Within r2SCAN+rVV10, LiMnGeF$_{7}$ [Pnn2, #34] is found to have a largest atom-resolved magnetic moment of 4.17 μ_B, a magnetization of 0.00 T and a magnetic energy difference ΔE = E$_{other}$ − E$_{FM}$ (lowest-energy other order) of -15 meV per magnetic atom.
CrTiSbO$_{6}$ [P4$_{2}$nm, #102] was studied in r2SCAN+U, where its largest atom-resolved magnetic moment equals 2.43 μ_B, its magnetization equals 0.00 T and its magnetic energy difference ΔE = E$_{other}$ − E$_{FM}$ (lowest-energy other order) equals -3 meV per magnetic atom.
LiCuBr$_{4}$ [P$\bar{1}$, #2] was studied in r2SCAN+rVV10, where its magnetic moment per atom equals 0.00 μ_B/atom.
Within r²SCAN, LiMo$_{3}$S$_{3}$ [P6$_{3}$/m, #176] is found to have an average volume per atom of 20.4 Å³ per atom.
Within r²SCAN, BaSrPdF$_{6}$ [Aea2, #41] is found to have a calculated band gap E$_{g}$ of 2.10 eV.
Within r²SCAN, GdTi3Bi4 [Fmmm] is found to have an average volume per atom of 23.8 Å³ per atom.
W$_{2}$Ir$_{6}$B [P$\bar{3}$m1, #164] was studied in r²SCAN, where its rigidity modulus equals 86 GPa and its modulus of elasticity equals 238 GPa.
Na$_{3}$AgO$_{2}$ [Ibam, #72] was studied in r2SCAN+rVV10, where its ΔE$_{f}$ equals -1.18 eV/atom.
CaYPt$_{2}$ [P4/mmm, #123] was studied in r²SCAN, where its average volume per atom equals 21.1 Å³ per atom.
Cu$_{2}$Hg$_{3}$S$_{2}$Cl$_{6}$ [P$\bar{1}$, #2] was studied in r2SCAN+rVV10, where its largest atom-resolved magnetic moment equals 0.57 μ_B, its magnetization equals 0.00 T and its magnetic energy difference ΔE = E$_{other}$ − E$_{FM}$ (lowest-energy other order) equals -1 meV per magnetic atom.
Within r2SCAN+rVV10, VOF$_{2}$ [P4mm, #99] is found to have a ρ of 3.19 g/cm3, a signed distance to the hull of all other phases (positive above) of 42 meV atom⁻¹ and an E$_{coh}$ of 5.38 eV/atom. When VOF2 (phase not stated) is measured, the density is 3.396 g/cm³ (293 K, pycnometry).
Within HSE, LiMgIn2P3 [I-4m2] is found to have a calculated min. direct gap of 1.68 eV.
Ag$_{2}$SrSiS$_{4}$ [I$\bar{4}$2m, #121] was studied in DD-RSH-CAM with spin-orbit coupling, where its calculated difference between the lowest direct and fundamental band gaps (E$_{dir}$ − E$_{g}$) in DD-RSH-CAM equals 0.60 eV.
hexagonal cesium ruthenium oxide CsRuO3 [No. 194] was studied in r2SCAN+rVV10, where its magnetic moment per atom equals 0.00 μ_B/atom.
Within r2SCAN+rVV10, KOsO$_{3}$ [Fd$\bar{3}$m, #227] is found to have an average volume per atom of 13.8 Å³ per atom.
Rb2NaYF6 [I4/m] was studied in r2SCAN+rVV10, where its isochoric thermal pressure coefficient γ$_{V}$ at room temperature from r²SCAN equals 3.58 MPa/K.